Within DFT-PBEsol, the (10-10) surface of LuAgSn in P63mc (8.0 Å film) is found to have a surface energy of 1.4 J/m². The (110) facet of Ni₃Fe in No. 123 (film thickness 5.2 Å) was studied in hybrid DFT (HSE06), where its density of states within about 0.2 eV of the Fermi level equals 0.260 states/eV per atom, its spin polarisation near the Fermi level equals -9.81 % and its largest spin moment on one atom equals 3.408 μB. The point defect Cl_Br in FrMnBr₃ in No. 194 (on 1 of 18 sublattice sites) was studied in hybrid DFT (HSE06) (remark: not the ground state), where its calculated widest gap near the Fermi level equals 3.949 eV, its calculated gap between filled and empty levels equals 3.949 eV, its net spin moment of the cell equals 30 μB and its largest spin moment on one atom equals 4.658 μB. The point defect Si_Al in ScCu₄Al in No. 216 (on 1 of 4 sublattice sites) was studied in DFT (r2SCAN), where its density of states within about 0.4 eV of the Fermi level equals 0.261 states/eV per atom.